Simulation summary

aluminium nitride, Ti–H complex (Ti(Al)–H(i)), charge -1, spin 1/2, about Cs symmetry, nucleus: Ti with 1 H at 1.73 Å and 4 N at 1.99 to 2.13 Å, part of the defect and with the most spin
functional: PBEsol on HSE06 geometries
remark: transition-metal guests' couplings missed their lab check; much of the isotropic part may be the PAW potential's error; the orbital term is left out, and may be large
isotropic ⁴⁷Ti hyperfine coupling a: 26.7 MHz